gas-phase dissociative ionization e⁻ + SiMe3(NC4H8) → SiMe3 + NC4H8⁺ (rearranged) + 2 e⁻, ligand: pyrrolidino by r²SCAN-D4//ωB97X-D3(BJ) (remark: not checked against measurements) => thermochemical reaction threshold ΔE(0 K) 9.06 eV
silica (P3₁21, #152), α-quartz structure, in tension along [10-10], other stresses relaxed by DFT-r2SCAN => volume strain εV in tension at ε = 12.5% 4.6 %, volume strain εV in tension at ε = 15% 4.8 %, volume strain εV in tension at ε = 17.5% 5.0 %, volume strain εV in tension at ε = 20% 5.2 %, volume strain εV in tension at ε = 22.5% 5.4 %, volume strain εV in tension at ε = 25% 5.7 %
α-alumina, Zr_Al center by r²SCAN with HSE06 band edges (remark: less sure for a partly filled d or f shell; the host's gap may be too narrow; this method missed its lab check) => (0/+1) thermodynamic transition level above the valence band edge 6.26 eV, (0/+1) thermodynamic transition level below the conduction band edge 1.85 eV, (-1/0) thermodynamic transition level above the valence band edge 7.45 eV, (-1/0) thermodynamic transition level below the conduction band edge 0.66 eV
diamond cubic silicon, Nb_Si center, net spin 1 μB at charge 0 and 2 μB at charge -1 by DFT-r2SCAN (remark: this method missed its lab check) => (-1/0) thermodynamic transition level above the valence band edge 0.38 eV, (-1/0) thermodynamic transition level below the conduction band edge 0.39 eV [observed: Si (Fd-3m): defect level below the conduction band = 0.28 eV (for Nb, acceptor, Nb implanted, junction space-charge techniques)]
the aqueous conversion of [Hf(HO2)2(OH)2(H2O)2] (pentagonal bipyramidal, singlet, ligand bound by 2 O and 1 OH, protonated at O and coordinated O) to [Hf(HO2)(O2)(OH)(H2O)2] (pentagonal bipyramidal, singlet, ligand bound by 3 O and 1 OH, protonated at coordinated O), balanced by liquid water; ligand, in any protonation state: peroxide by ωB97M-V/SMD//B3LYP-D4 with 12 explicit outer waters and a learned potential's vibrations (remark: not checked against measurements; unsure by about 10 kJ/mol) => standard ΔG at 25 °C 3.0 kJ/mol
Cl_O in low-density a-InGaZnO₄ (5.24 g/cm³), at an O site originally bonded to Ga at 1.82 Å, In at 2.15 Å, In at 2.19 Å by HISS (remark: a learned potential made the glass; not checked against measurements; one site in one model) => ΔE for filling V_O with ½Cl₂ (q = 0 → +1, EF = E_CBM, negative if favorable) -2.56 eV, ΔE for filling V_O with ½Cl₂ (q = +2 → +1, EF = E_CBM, negative if favorable) -3.93 eV
gas-phase oxidative-addition reaction [Rh(acac)(CO)] + CH₄ → [RhH(acac)(CH₃)(CO)], acac: acetylacetonate by PW6B95-D3(BJ)//ωB97X-D3(BJ) (remark: the same calculation in ωB97M-V missed its lab check on transition metals' reaction enthalpies; a species has a lower, rearranged form) => reaction enthalpy ΔHr (298 K) -17.1 kJ/mol
Mo(110) with 3.6 Cl per nm² on its terrace, etch step *MoCl3 + *Cl → MoCl4(g) (the Mo is an adatom, and takes Cl from the terrace), 1.12 nm² cell by r²SCAN+rVV10 (remark: not checked against measurements; the open-shell product is less sure) => E_rxn to the isolated products 5.84 eV, product desorption energy, starting from its lowest-energy adsorption mode found 5.89 eV
unsupported 6-cation-layer HfO₂ (-111) slab cleaved from the monoclinic P21/c phase, bare, doped with 2 Dy for Hf and 1 O vacancy per 44 Å² cell, dopants in the outermost cation layer by one-shot HSE06 on r²SCAN+rVV10 orbitals and geometries (remark: not checked against measurements) => solution energy (taking up bixbyite Dy2O3 and giving off monoclinic HfO2) -0.367 eV per Dy
amorphous HfO₂ with a surface OH concentration of 6.7 per nm², reaction O-H* + HfCl4 → O-HfCl3* + HCl (first ligand exchange), 1.19 nm² cell by r²SCAN+rVV10 (remark: this method missed its lab check on barriers; one patch of a glass that a learned potential made) => forward reaction barrier from the adsorbed state 1.14 eV, transition-state energy relative to the separated reactants -1.71 eV, reverse activation energy from the adsorbed products 0.16 eV, overall reaction barrier, maximum energy rise from any state to a subsequent state, including product desorption 1.32 eV
monoclinic zirconia (P2₁/c, #14), V_O-Mg_Zr complex, in its lowest form at each charge by DD-r²SCAN (remark: not checked against measurements) => min eig(Pij), elastic dipole tensor, q = -2, EF − E_VBM = 0 (positive for expansion) -4.9 eV, middle eigenvalue of the elastic dipole tensor, charge state -2, EF at the valence band maximum (positive for lattice expansion) -2.3 eV, largest principal value of the elastic dipole tensor in charge state -2 with the Fermi level at the VBM (positive for lattice expansion) 6.6 eV
cyclo[CH(SiI₃)CHCHCHCH]/tetragonal MoSi₂(112) (Si-terminated) by rev-vdW-DF2 (remark: this method missed its lab check) => E_ads (negative if bound) -2.15 eV, formation energy w.r.t. HI(g) + SiH₄(g) + CH₄(g) + H₂(g) 1.66 eV
LiIrGa₂ (Fm-3m, #225), r2SCAN structure by DFT-PBEsol => ballistic conductance per unit area across the (001) plane 0.941 ×10¹⁵ S/m², ballistic conductance per unit area across the (110) plane 0.914 ×10¹⁵ S/m², ballistic conductance per unit area across the (111) plane 0.920 ×10¹⁵ S/m²
OH-passivated 4H-SiC(0001) (one Si–OH bond per topmost Si), (dimethylamino)trimethylsilane adsorbed, 0.98 nm² cell by r²SCAN+rVV10 (remark: on the hexagonally stacked one of this polytype's two terraces) => minimum N(molecule)–H(surface) distance 2.00 angstrom, q_Bader of the adsorbed molecule 0.05 e
LuAlSi (Cmcm, #63), r2SCAN structure, axes a < c < b by r²SCAN+SOC => Fermi velocity averaged over the Fermi surface 7.69 ×10⁵ m/s
CuAu-ordered Ga₀.₅Al₀.₅As (P-4m2, #115), Cu_Ga center, an ordered alloy, with the pure elements as reservoirs by r²SCAN with HSE06 band edges (remark: not checked against measurements) => formation energy with the Fermi level at midgap 1.85 eV, equilibrium charge state for a mid-gap Fermi level -2 e
H₂O₂ on fluorinated r-TiO₂(110) with terminal and bridging F densities of 5.2 and 5.2 nm⁻², coverage 0.87 per nm², intact by r²SCAN+rVV10 (remark: the surface is metastable, as it has a lower form) => E_def,surf 0.79 eV, adsorbate strain energy (distortion/interaction analysis) 0.14 eV, adsorbate-surface interaction energy E_int at the adsorbed geometry -1.45 eV, nonlocal dispersion contribution to the adsorption energy -0.20 eV, ΔZPE of adsorption 0.10 eV, highest harmonic vibrational frequency of the adsorbate 3493 cm⁻¹
cubic diamond (carbon), Nᵢ center, neutral, 1 unpaired electron, 1e20 defects/cm³ by HSE06 (partly with r²SCAN force constants) + T-matrix and Boltzmann transport (remark: the same calculation in r2SCAN missed its lab check; leaves out scattering by the defect's spin or reorientation; from a small supercell, whose images affect the defect strongly) => lattice thermal conductivity at 300 K with defect scattering from force-constant changes only (defect mass neglected) 1120 W/mK
one adsorbed Mo atom on a (100)-oriented Cu substrate compressed by 1.5% along both in-plane directions by r²SCAN+rVV10 => closest Cu separation at the diffusion saddle point (lowest-barrier hop) 2.50 angstrom, height above the topmost atom of the clean surface at the saddle point of the lowest-barrier hop 2.06 angstrom, net Bader charge at the saddle point of the lowest-energy hopping path 0.36 e, abs(ms) of the adatom from Hirshfeld partitioning, saddle point of the lowest-barrier hop 4.37 μ_B
a-SiBCN containing 8 at.% H (Si₂₈B₂₄N₅₄C₈H₁₀ cell), reaction Si-N + H2 → Si-H + H-N of one molecule with one Si-N bond, at one 1.74 Å bond picked as typical, with the attacked Si bonded to 4 N, and the leaving N to 1 B and 2 Si at angles of 116° and 121° to the bond by rev-vdW-DF2 on r²SCAN+rVV10 geometries (remark: the same calculation in r2SCAN+rVV10 missed its lab check on reaction energies; the glass is a bond-switching model; other bonds change too; this glass's gap and easiest reactions may be those of defects; the attacked bond doesn't fully break) => product-state energy with the free molecule plus empty glass as the zero of energy (negative = more stable) 1.42 eV
bare W(110) slab, reaction Hf(NMe2)4 → C8H23HfN4* + H* (by C-H scission; Hf(NMe2)4 = tetrakis(dimethylamido)hafnium) at a full inhibitor layer of 3-hexyne (bound by hexyne → C6H9* + ½ H2; 3.4 per nm²), less one molecule per cell,, 1.48 nm² cell, gas at 10 Pa by transition-state theory on optB88-vdW//r²SCAN+rVV10 (remark: not checked against measurements; with estimated vibrations) => Arrhenius activation energy referenced to the adsorbed state at 250 °C 0.72 eV, common logarithm of the forward reaction rate coefficient (per second, from the adsorbed state) at 250 °C 1.6, log10 of the rate constant of the reverse reaction in s⁻¹ at 250 °C 7.8, log10 of the reaction probability per surface collision at 250 °C -8.4
ruthenium (P6₃/mmc, #194), W_Ru center by PBEsol on r²SCAN geometries (remark: not checked against measurements) => heat of solution of W from bulk tungsten -0.28 eV
electron-impact dissociative attachment of W(O)H gas forming WO and H⁻ by CCSD(T)//ωB97X-D3(BJ) (remark: not checked against measurements; some of this molecule's thresholds have a large triples correction; a ground state's spin is unsure) => thermochemical reaction threshold ΔE(0 K) 1.85 eV
nickel monoaluminide (Pm-3m, #221), Re_Ni center by LAK + defect scattering theory (remark: not checked against measurements) => Δρ0/c in the dilute limit 9.32 μΩ cm per at.%
Cu-substituted tetragonal WSi₂(112) (Si-terminated, one Si → Cu, site depth 4.4 Å) by RPBE on rescaled rev-vdW-DF2 geometries (remark: the same calculation in rev-vdW-DF2 missed its lab check on pure metals) => Cu-for-Si substitution energy vs. solid copper and silicon 1.55 eV
neutral C atom interacting with a neutral Ag atom in vacuum, lowest electronic state found, positive if the Ag end is positive by scalar-relativistic r²SCAN => dipole at 1.6 Å internuclear separation 2.62 D, dipole at 1.8 Å internuclear separation 3.23 D
dissociative ionization of gas-phase SiH₂(PH₃) by electron impact to give SiH(PH₃)⁺ + H + 2e⁻ by CCSD(T)//ωB97X-D3(BJ) (remark: not checked against measurements) => thermochemical reaction threshold ΔE(0 K) 10.07 eV
In-Ga-Zn oxide (amorphous, 1:4:1 metal atomic ratio), O vacancy (charge +1; the missing O was bonded to 1 In, 2 Ga and 1 Zn; nearest metals In at 2.1 Å, Ga at 2.4 Å, Zn at 2.6 Å, Ga at 2.8 Å and Zn at 3.2 Å) by HSE06 on r²SCAN geometries (remark: not checked against measurements; a learned potential made the glass; this form is never the stable one in HSE06) => RMS field spread σB of the whole In, Ga and H EPR hyperfine pattern about its center of gravity 404.5 mT, standard deviation of the full EPR spectrum due to In, Ga and H hyperfine splittings excluding the largest-contributing nucleus 17.4 mT, spin participation number divided by the number of atoms in the cell (N ≈ 170) 0.032
unsupported 5-cation-layer Hf₀.₅Zr₀.₅O₂ (011) slab cleaved from the monoclinic P21/c phase, Hf and Zr in alternate planes, bare by HSE06 on r²SCAN+rVV10 geometries (remark: not checked against measurements) => γ_surf (mean of both faces) 1.68 J m⁻², relative energy ΔE referenced to monoclinic P21/c bulk 787.9 meV per cation, absolute value of the vacuum-level discontinuity across the film 0.42 eV
gas-phase reaction WF6 + Si(OH)(CH3)(OSiH3)2 → W(OSi(CH3)(OSiH3)2)F5 + HF, second reactant: a molecular model of a silanol beside a methyl; surface modeled: a low-k organosilicate by PBE0-D3(BJ)//ωB97X-D3(BJ) (remark: not checked against measurements) => enthalpic barrier at 298 K from infinitely separated reactants along the singlet reaction path 46.9 kJ/mol
β-gallium oxide (C2/m, #12), N_O-Li_Ga complex, in its lowest form at each charge by DFT-r2SCAN (remark: the supercell may bias an open shell's anisotropy; not checked against measurements) => min eig(Pij), elastic dipole tensor, q = +1, EF − E_VBM = 0 (positive for expansion) 3.5 eV, middle eigenvalue of the elastic dipole tensor, charge state +1, EF at the valence band maximum (positive for lattice expansion) 6.4 eV, largest principal value of the elastic dipole tensor in charge state +1 with the Fermi level at the VBM (positive for lattice expansion) 8.4 eV
gas-phase ion-pair formation e⁻ + APTES → CH3CH2OSi(CH2CH2CH2)(OCH2CH3)2⁺ (rearranged) + NH2⁻ + e⁻, parent molecule: (3-aminopropyl)triethoxysilane by ωB97M-V//ωB97X-D3(BJ) (remark: not checked against measurements) => thermochemical reaction threshold ΔE(0 K) 8.47 eV